DFT results

At the r²SCAN level, a near-interfacial Si DB (back bonds to 2 O and 1 Si) in the SiO2/Si0.75Ge0.25(110) structure with Si0.75Ge0.25 constrained in-plane to the Si lattice (1.4 Å into the amorphous SiO2 from interface 1, total charge 0, reaction: Si• + HCl → Si-Cl + H) (remark: one path at one site in one model; not checked against measurements) shows a forward activation energy of 0.57 eV, an activation energy for the reverse reaction, E_a,r of 0.61 eV and a reaction energy (negative = exothermic) of -0.04 eV. At the HSE06 on r2SCAN geometries level, the extrinsic (extra-plane) stacking fault on (0001) in BN in P63mc, #186 (repeated every 53 Å) shows a computed BGN of 0.226 eV, a valence band edge shift with respect to the perfect crystal of 0.005 eV, a conduction band offset relative to the perfect crystal (positive upward) of -0.221 eV and a computed reference band gap, defect-free bulk of 6.521 eV. At the RPBE//rev-vdW-DF2 level, the reaction AlH(CH3)Cl* → AlHCl* + CH3* on Al-terminated RuAl(100) (remark: this method puts whole depositions too far uphill) shows an energy change of the surface reaction, each species adsorbed on its own of 0.50 eV. At the rev-vdW-DF2 level, the reaction SiHOC(CF3)(CHC(CF3)(O))* → hfac* + SiH* on Ru(0001) (hfac: hexafluoroacetylacetonate) shows a length of the breaking O-Si bond in the transition state of 2.67 Å, a ν_imag of the transition state (magnitude, slab frozen) of 23 cm⁻¹, a q_ads(TS), net Bader charge of -0.82 e and a zero-point energy correction to the forward activation energy of -0.03 eV.